Simulation summary

[r2SCAN+rVV10] Al2GeTe2 (P21/m): crystallographic density Dx = 4.14 g/cm^3, signed distance to the hull of all other phases (positive above) = 13 meV atom⁻¹, cohesive energy = 3.67 eV/atom
[r2SCAN] pyrite IrO₂: crystallographic density Dx = 12.78 g/cm^3, signed distance to the hull of all other phases (positive above) = 82 meV atom⁻¹, cohesive energy = 5.14 eV/atom, N(EF) = 0.48 per eV per atom [lab value: IrO2 (tetragonal, P42/mnm): density = 11.7 g/cm³ (298 K), cohesive energy = 4.6736 eV per atom (0 K)]